Computed values

HSE06+D3(BJ) run on Sr3Bi2Se6 (R-3m), neutral antisite Sr on the Bi sublattice, 33-atom cell finished: theoretical largest energy gap near the Fermi level = 1.138 eV, theoretical HOMO-LUMO gap = 0.000 eV
HSE06 run on Pb3Cd2S5 (C2/m) finished: theoretical largest energy gap near the Fermi level = 1.403 eV, theoretical HOMO-LUMO gap = 1.403 eV
B1WC run on magnesium metasilicate post-perovskite (Cmcm) finished: theoretical largest energy gap near the Fermi level = 6.822 eV, theoretical HOMO-LUMO gap = 6.822 eV [expt.: MgSiO3 (enstatite, Pbca): band gap 8.8 eV (300 K, normal-incidence specular reflectance)]
HSE06 run on delafossite copper indium oxide (R-3m), Ru-on-In substitution, 1 in 7 finished: theoretical largest energy gap near the Fermi level = 1.800 eV, theoretical HOMO-LUMO gap = 1.800 eV, net spin magnetisation per cell = 1 μ_B, maximum local spin moment = 0.896 μ_B
HSE06@PBE run on C6NH6Br3 (P21/m) finished: theoretical largest energy gap near the Fermi level = 4.508 eV, theoretical HOMO-LUMO gap = 4.508 eV
GFN1-xTB (tight binding) run on WMo2S6, Sc-on-W substitution in a sheet, 1 in 4 (remark: doubtful) finished: theoretical largest energy gap near the Fermi level = 0.409 eV
r²SCAN+D3(BJ)-ATM run on behoite (BeH2O2), Se-on-O substitution (site 2 of 2), 1 in 16 finished: theoretical largest energy gap near the Fermi level = 4.334 eV, theoretical HOMO-LUMO gap = 4.334 eV
r²SCAN run on cristobalite-type germanium dioxide (P41212) finished: theoretical largest energy gap near the Fermi level = 4.082 eV, theoretical HOMO-LUMO gap = 4.082 eV [expt.: GeO2 (rutile, P42/mnm): optical gap 5.35 eV (direct-allowed transition)]